According to DFT-HSE06, In vacancy with added H near the amorphous Al2O3/amorphous In3GaZn2O8 interface (2.3 Å from interface 1 on the amorphous In3GaZn2O8 side) (remark: one site in one model; the defect moves or rebonds away from this site; the passivant doesn't stay bonded at the defect; not checked against measurements) has a hydrogen binding energy with respect to interstitial H 5.3 Å into amorphous In3GaZn2O8 (positive = bound), Fermi level in the middle of the amorphous In3GaZn2O8 band gap of 0.03 eV.